compound	symmetry	case	theory	remark	result
ordered Mg0.2Cd0.8Se	I-4	(100)-oriented surface, film thickness 4.8 Å	r2SCAN+D3(BJ)	-	electron affinity 4.21 eV
Ni3ZnO7	R-3	O-site N (next to 3 Ni), 1 out of 28	r2SCAN+rVV10	-	net spin moment of the cell 1 μB; largest spin moment on one atom 0.545 μB
BaPdIn	C2/m	(010)-oriented surface, film thickness 9.5 Å	PBEsol	-	surface energy 0.84 J/m2
TaW2MoP4	P-6m2	-	rev-vdW-DF2	-	density of states within about 0.4 eV of the Fermi level 0.404 states/eV per atom
Ca3Ni4In4	I-43m	(001) surface, 11.5 Å film	r²SCAN	-	surface energy 1.18 J/m2
InSb2Se	P-1	(010)-oriented surface, film thickness 13.9 Å	r²SCAN	-	theoretical smallest direct gap 0.998 eV
TaIrCo	P63/mmc	(10-10) surface, 11.0 Å film	N12	-	theoretical band gap 0.00 eV
RhNbO4	P2/c	(001)-oriented surface, film thickness 12.8 Å	r²SCAN	-	surface energy 1.62 J/m2
MnAl5	P-62m	-	PET-OMat-S (machine-learned potential)	-	elastic constant C44 56.72 GPa; Poisson's ratio (Hill average) 0.250; longitudinal speed of sound in a polycrystal 7.247 km/s; transverse speed of sound in a polycrystal 4.186 km/s; elastic Debye temperature 568.2 K
B5P2AsBiSb	P1	-	PBEsol+D3(BJ)	-	volume 14.2 Å³/atom
TlInSb4	P6/mmm	neutral In antisite on the Tl site, supercell of 36 atoms	r²SCAN	doubtful	density of states within about 0.4 eV of the Fermi level 0.435 states/eV per atom
Nb3VO10	Pm	-	PBEsol	doubtful: it includes the strain energy of another functional's geometry	formation energy -2.56 eV/atom
ordered LaGa0.5Al2.5	Amm2	(010)-oriented surface, film thickness 9.9 Å	rev-vdW-DF2	-	theoretical band gap 0.00 eV
K2LiAgSe2	P-4m2	-	vdW-DF	-	volume 27.2 Å³/atom
L12 Pt3Sn	Pm-3m	Ge substituting for Pt, 1 in 24	r2SCAN+SOC	-	density of states within about 0.4 eV of the Fermi level 0.397 states/eV per atom
CoGaGe	P4/nmm	Co-site Mn, 1 out of 8	PBEsol+DMFT	-	largest lasting moment of a d shell in the paramagnet 0.442 μB; largest instantaneous moment of a d shell 1.934 μB